First-principles data

HISS+SOC gives orthorhombic Ca₂SnTe₃ (Immm) (+1% uniaxial deformation along [010]) a calculated minimum direct band gap of 1.672 eV.